Crystal & Case & Functional & ⁶⁹Ga quadrupolar coupling constant C$_Q$ [MHz] & N↑ − N↓ in the atom's Voronoi cell [electrons] \\
\hline
wurtzite gallium(III) nitride & Os$_\text{Ga}$ center, charge 0, spin 1/2, about Cs symmetry, nucleus: Ga with 4 N at 1.92 to 1.95 Å, 3.36 Å from the atom with the most spin, mean of 2 alike & DD-PBE0 on HSE06 geometries & -3.97 & 0.018 \\